{"compound": "BiFS3Se2", "space_group": "P1", "method": "rVV10", "formation energy [eV per atom]": -0.5}
{"compound": "Y2AgHgGa4Al2", "space_group": "C222", "method": "DFT-r2SCAN", "formation energy [eV per atom]": -0.4}
{"compound": "AlAs4BIn2", "space_group": "Amm2", "method": "DFT-r2SCAN", "formation energy [eV per atom]": -0.2}
{"compound": "N3Ta2V", "space_group": "R32", "method": "DFT-r2SCAN", "formation energy [eV per atom]": -1.3}
{"compound": "chalcopyrite AuInTe2", "method": "DFT-PBEsol", "formation energy [eV per atom]": -0.2}
{"compound": "Cr2SiMoC4", "space_group": "P3m1", "method": "DFT-HSE06", "remark": "doubtful", "formation energy [eV per atom]": 0.4}
{"compound": "Ag2BInSe4", "space_group": "I-4", "method": "DFT (LDA)", "formation energy [eV per atom]": -0.2}
{"compound": "F6FeHf", "space_group": "R-3m", "method": "r²SCAN+rVV10", "formation energy [eV per atom]": -3.4}